RbNaTlBi (R3m), (11-20) surface, 10.6 Å film by r2SCAN => mean nearest-neighbor separation 3.274 angstrom, z_max − z_min of the slab's atomic positions 8.427 angstrom, shortest interatomic contact 3.063 angstrom